1. amorphous Ga-Zn oxide (Ga:Zn = 5:1), O atom (bonded to 2 Ga and 1 Zn; 3.54 Å from the defect) at interstitial H (charge -1; as H on metal; nearest metals Ga at 1.7 Å, Ga at 2.0 Å, Ga at 2.5 Å, Zn at 2.9 Å and Ga at 3.1 Å): r2SCAN (remark: not checked against measurements; a learned potential made the glass; usually not the lowest form at this charge; without the cell's charged background, about 0.2 eV higher per unit of positive charge; with the core hole its sign may differ) ΔEB(O 1s, initial state) with respect to the pristine-film O average -0.15 eV, defect-induced initial-state shift in the O 1s binding energy of the same atom 0.05 eV
2. ZrBe2 (No. 191), r2SCAN lattice parameters and atomic positions: r²SCAN + SOC + Boltzmann transport with a constant mean free path (remark: the same calculation in r2SCAN missed its lab check; the lattice has imaginary phonons at 295 K in one or more functionals) low-field Hall coefficient R0 for H ∥ a at T = 295 K 0.487 ×10⁻¹⁰ m³/C, low-field ordinary RH (295 K, H ∥ c) 3.36 ×10⁻¹⁰ m³/C, ordinary Hall coefficient R0 in the weak-field limit at 295 K, averaged over directions (negative for electron-like carriers) 1.44 ×10⁻¹⁰ m³/C
3. a rearranged form of fluorinated rutile TiO2(110), with terminal F and bridging F, after adsorbing 3.5 HF per nm², 1.15 nm² cell: r²SCAN+rVV10 (remark: a rebuilt layer, which a real surface needn't reach; sensitive to the slab's thickness) number of cleaved back bonds in the supercell 5
4. amorphous Si3N4 with 4.3 NH2 and 4.3 NH per nm², tetrakis(dimethylamido)hafnium adsorbed on a full inhibitor layer of CF3COOH (bound by CF3COOH + NH2* → C2O2F3* + NH3; 3.4 per nm²), less one molecule per cell,, 1.16 nm² cell: rev-vdW-DF2//r²SCAN+rVV10 (remark: not checked against measurements; one patch of a glass that a learned potential made; the slab has a lower form) molecular ΔE_ads (negative for binding) -0.67 eV
5. HI on the silicon-terminated IrSi(011) surface, Miller index referred to axes b < a < c: optB88-vdW//rev-vdW-DF2 (remark: the same calculation in rev-vdW-DF2 missed its lab check on binding energies; some starts fell apart, so it may be short-lived) ΔG_ads (harmonic approximation, 200 °C, 10 Pa) 0.62 eV, ΔG_ads (harmonic approximation, 300 °C, 10 Pa) 0.83 eV, ΔG_ads (harmonic approximation, 400 °C, 10 Pa) 1.04 eV
6. breaking of the Si-N bond by HF2⁻(aq) in SiN_x modeled as the cluster Si(NH2)3-NHSiF3, with 3 extra explicit water molecules and 1 M etchant, via an associative route: r²SCAN-D4/SMD//B3LYP-D4 (remark: this method missed its lab check; in ωB97M-V/SMD it lies below a neighboring minimum, so is no barrier from that side) ΔG‡ for Si-N cleavage with H transfer via TS3 measured from the separated reactants at 25 °C 29.5 kJ/mol
7. InGaZnO4 in the amorphous state, Zn atom (neighbours O at 1.94, 1.97 and 1.98 Å; H at 1.62 Å; nearest metal Ga at 2.91 Å; 1.62 Å from the defect) at interstitial H (charge -1; as H on metal; nearest metals Zn at 1.6 Å, Ga at 1.7 Å, Zn at 3.0 Å, Zn at 3.2 Å and Ga at 3.3 Å): LAK on r²SCAN geometries (remark: such values missed their lab check; a learned potential made the glass; usually not the lowest form at this charge) C_Q (e²qQ/h) of ⁶⁷Zn -13.5 MHz, electric field gradient asymmetry parameter 0.82
8. V_O near the SiO2/GaN(1-100) interface, d = 1.4 Å from interface 2 into a-SiO2, local coordination 2 × Si: HSE06 (remark: one site in one model; this method missed its lab check) 29Si isotropic hyperfine interaction at the main spin-bearing atom, charge state +1 -1178.5 MHz